Simulation summary

| Formula | Symmetry | Theory | Maximum short-time (τ = 0) d-shell moment [μB] |
|---|---|---|---|
| IrNi7 | Fm-3m | PBEsol+DMFT | 1.049 |